Computed values

- orthorhombic RbKS (rubidium potassium sulfide) [#62]: r2SCAN+rVV10 density 2.74 g/cm^3, energy relative to competing phases -22 meV per atom, cohesion energy 2.88 eV/atom
- cubic Bi4Au3O12 (bismuth gold oxide) [#204]: r²SCAN density 9.47 g/cm^3, cohesion energy 3.57 eV/atom, density of states at the Fermi level 0.15 per eV per atom
- hexagonal RbScO2 (rubidium scandium oxide) [#194]: r²SCAN density 4.61 g/cm^3, energy relative to competing phases -25 meV per atom, cohesion energy 5.54 eV/atom
- rhombohedral Cs2Pd3 intermetallic [#166]: r²SCAN density 5.77 g/cm^3, energy relative to competing phases 165 meV per atom, cohesion energy 2.62 eV/atom, density of states at the Fermi level 0.47 per eV per atom
- triclinic Na4TiO4 (sodium titanium oxide) [#2]: r²SCAN density 2.72 g/cm^3, energy relative to competing phases -63 meV per atom, cohesion energy 4.58 eV/atom
- hexagonal PbTe (lead telluride) [#194]: r2SCAN+rVV10 density 7.98 g/cm^3, energy relative to competing phases 43 meV per atom, cohesion energy 3.23 eV/atom [measured: PbTe (Fm-3m): cohesive energy = 465 kJ/mol (heats of formation); PbTe (altaite, Fm-3m): density = 8.16 g/cm³ (293 K)]
- rhombohedral Ti2TaMo2 intermetallic [#166]: r²SCAN density 9.48 g/cm^3, energy relative to competing phases -5 meV per atom, cohesion energy 5.85 eV/atom, density of states at the Fermi level 1.10 per eV per atom
- orthorhombic SrAg10Al2 intermetallic [#69]: r²SCAN density 8.29 g/cm^3, energy relative to competing phases 17 meV per atom, cohesion energy 3.01 eV/atom, density of states at the Fermi level 0.27 per eV per atom
- orthorhombic Ho3Ni2Si3 (holmium nickel silicide) [#63]: r²SCAN density 8.12 g/cm^3, energy relative to competing phases -5 meV per atom, density of states at the Fermi level 0.31 per eV per atom
- tetragonal Ta3Pd7Au2 intermetallic [#139]: r²SCAN density 14.93 g/cm^3, energy relative to competing phases 22 meV per atom, cohesion energy 5.34 eV/atom, density of states at the Fermi level 0.42 per eV per atom
- tetragonal BaLaMgRuO6 [#82]: r2SCAN+rVV10 density 6.59 g/cm^3, energy relative to competing phases 9 meV per atom, cohesion energy 5.93 eV/atom
- cubic PdIn2 intermetallic [#225]: r²SCAN density 8.53 g/cm^3, energy relative to competing phases 9 meV per atom, cohesion energy 3.44 eV/atom, density of states at the Fermi level 0.37 per eV per atom
- Cs2Ta3Br9 [C2/m]: r²SCAN density 5.30 g/cm^3, energy relative to competing phases -20 meV per atom, cohesion energy 4.01 eV/atom
- monoclinic Cu2GeS3 [#9]: r2SCAN+rVV10 density 4.54 g/cm^3, energy relative to competing phases 8 meV per atom, cohesion energy 4.01 eV/atom [measured: density = 4.36 g/cm³]
- Sc2Fe3Ga4 [Cmc21]: r²SCAN density 6.39 g/cm^3, energy relative to competing phases 113 meV per atom, cohesion energy 4.03 eV/atom, density of states at the Fermi level 0.42 per eV per atom
- monoclinic Ca2As3 (calcium arsenide) [#13]: r²SCAN density 4.21 g/cm^3, energy relative to competing phases 7 meV per atom, cohesion energy 3.59 eV/atom
- triclinic Fe9Ti3O16 (iron titanium oxide) [#2]: r2SCAN+U density 4.84 g/cm^3, energy relative to competing phases 10 meV per atom
- orthorhombic YScO3 (yttrium scandium oxide) [#73]: r²SCAN density 4.51 g/cm^3, energy relative to competing phases 38 meV per atom, cohesion energy 7.16 eV/atom [measured: YScO3 (perovskite, Pnma): density = 4.931 g/cm³ (from unit-cell volume)]
- orthorhombic HgCd2Se2S [#36]: r2SCAN+rVV10 density 6.21 g/cm^3, energy relative to competing phases 29 meV per atom, cohesion energy 2.53 eV/atom
- rhombohedral LiPrS2 (lithium praseodymium sulfide) [#166]: r²SCAN density 3.89 g/cm^3, energy relative to competing phases 35 meV per atom
- Sr3SnI2 [Immm]: r²SCAN density 4.30 g/cm^3, energy relative to competing phases 21 meV per atom, cohesion energy 3.20 eV/atom
- orthorhombic TiCoP (titanium cobalt phosphide) [#62]: r²SCAN density 6.36 g/cm^3, energy relative to competing phases -153 meV per atom, cohesion energy 5.40 eV/atom, density of states at the Fermi level 0.17 per eV per atom
- tetragonal MnFe5 intermetallic [#123]: r²SCAN density 7.72 g/cm^3, energy relative to competing phases 56 meV per atom, cohesion energy 4.37 eV/atom, density of states at the Fermi level 0.80 per eV per atom
- rhombohedral Sb8Se3 [#166]: r2SCAN+rVV10 density 6.24 g/cm^3, energy relative to competing phases 18 meV per atom, cohesion energy 2.86 eV/atom, density of states at the Fermi level 0.06 per eV per atom